clean W(110), MoCl5 adsorbed on a full inhibitor layer of (dimethylamino)dimethyl(3,3,3-trifluoropropyl)silane (bound by SiMe2(C2H4CF3)(NMe2) → SiC6H13NF3* + CH3*; 1.3 per nm²), less one molecule per cell,, 1.48 nm² supercell | r2SCAN+rVV10 | closest approach of the molecule's Mo to any surface W atom 2.58 Å | Δz of the precursor's Mo from the undisturbed layer's top heavy atom, positive above it -2.8 Å | sum of the Bader net atomic charges over the adsorbed molecule -2.07 e